DFT results

## Pb7S5SeTe [Imm2, no. 44], neutral tellurium-on-lead antisite defect (site 7 of 7), 28-atom supercell, elemental reference states
SCAN results
remark: doubtful: it includes the strain energy of another functional's geometry
formation energy: 2.21 eV

## CsSc2F7 [Cmmm, no. 65], neutral fluorine vacancy defect (site 2 of 3), 30-atom supercell, elemental reference states
DFT-HSE06 results
remark: doubtful: it includes the strain energy of another functional's geometry
formation energy: 6.80 eV

## CaScCuSe3 [P21/m, no. 11], neutral lithium at an interstitial site, 24-atom supercell, elemental reference states
DFT-r2SCAN results
formation energy: -0.52 eV

## Cs2SeS2 [Cmc21, no. 36], neutral cesium vacancy defect (site 1 of 2), 40-atom supercell, elemental reference states
DFT (LDA) results
remark: doubtful: it includes the strain energy of another functional's geometry
formation energy: 3.30 eV

## Ti6PdSb2 [P31m, no. 157], neutral titanium vacancy defect (13-fold site), 27-atom supercell, elemental reference states
r2SCAN-L results
remark: doubtful: it includes the strain energy of another functional's geometry
formation energy: 1.99 eV

## Ta3Ir5 [Cmmm, no. 65], neutral tantalum vacancy defect (next to 8 Ir and 4 Ta), in the iridium-rich limit, using a cell of 32 atoms
SevenNet-0 (machine-learned potential) results
formation energy: -0.07 eV

## ordered PbSe0.5Te0.5 [Pmm2, no. 25], neutral tellurium vacancy defect, 32-atom supercell, elemental reference states
DFT (LDA) results
formation energy: 1.93 eV

## Ba3TaSn2O9 [P2/m], neutral O vacancy (site 4 of 4), 30-atom cell, from the pure elements
DFT (LDA) results
remark: doubtful: it includes the strain energy of another functional's geometry
formation energy: 3.52 eV

## W3MoSe5Te3 [P1, no. 1], neutral selenium vacancy defect (site 2 of 5), 24-atom supercell, elemental reference states
DFT (LDA) results
remark: doubtful: it includes the strain energy of another functional's geometry
formation energy: 3.45 eV

## LaPdZnGe2 [I-4m2], neutral Ge vacancy, 25-atom cell, from the pure elements
r2SCAN+SOC results
remark: doubtful: it includes the strain energy of another functional's geometry
formation energy: 1.74 eV

## Cd3ZnSe2Te2 [Pmm2, no. 25], neutral interstitial tellurium, 32-atom supercell, elemental reference states
MACE-MPA-0 (machine-learned potential) results
formation energy: 1.52 eV

## BaAgAuS2 [C2/m], neutral Ba interstitial, 30-atom cell, from the pure elements
r2SCAN+rVV10 results
remark: doubtful: it includes the strain energy of another functional's geometry
formation energy: 0.08 eV